Simulation summary

crystal	symmetry	method	remark	ΔH_mix from the Fd-3m end members C and Si [meV per atom]
Si3C	P-4m2, #115	DFT (PBE)	doubtful: it includes the strain energy of another functional's geometry	243.4
3C-carborundum	-	GFN1-xTB (tight binding)	-	27.55
Si5C3	P-43m, #215	PET-MAD-S 1.6 (machine-learned potential)	-	135.1
SiC3	P-4m2, #115	revPBE	doubtful: the cell and its end members may not have kept one structure	422.7